With r2SCAN, we obtain for Ga8RhSc2 (Cmmm) a lattice constant a of 5.874 Å, a lattice constant b of 5.875 Å and a lattice constant c of 10.74 Å.

With r2SCAN, we obtain for Ag at the Mg position in YLaMg4 (F-43m) (1 in 32) a lattice constant a of 8.644 Å, a mean distance from the doped site to its 6 nearest neighbours of 2.980 Å and a change in volume per atom of -0.885 %.